r2SCAN gives an O atom (bonded to 2 In and 1 Ga; to 2 In, 1 Ga and 1 Zn without the defect; 2.64 Å from the defect) at an O vacancy holding one H (charge -1; as H on metal; the missing O was bonded to 1 In, 1 Ga and 1 Zn; nearest metals Zn at 1.6 Å, In at 2.0 Å, Ga at 2.5 Å, Zn at 3.1 Å and Zn at 3.5 Å) in non-crystalline InGaZnO4 formed by cooling at 270 kelvin per picosecond (remark: not checked against measurements; a learned potential made the glass; it may ionize in a larger cell; metals trap two of the electrons, and in HSE06 such forms are almost never as stable as charge +1; includes a lasting rearrangement of the glass; without the cell's charged background, about 0.2 eV higher per unit of positive charge; with the core hole its sign may differ) an initial-state O 1s binding-energy shift (relative to its element's mean in the defect-free film) of -0.28 eV and an initial-state O 1s binding-energy shift (relative to the same atom without the defect) of -0.34 eV.